At the HSE06 ΔSCF on r²SCAN+rVV10 geometries level, a Cl atom (in Cl2P; bonded to P, and to Hf of the surface; one of 2 alike) of reacted PCl3 (split into Cl2P (on Hf and O) and Cl (on Hf)) on clean m-HfO<sub>2</sub>(-111) (coverage 0.76 per nm²) (remark: not checked against measurements; other products may be lower) shows a core-level Cl 2p3/2 binding-energy shift (relative to Cl bonded to P in gaseous PCl3) of -1.45 eV.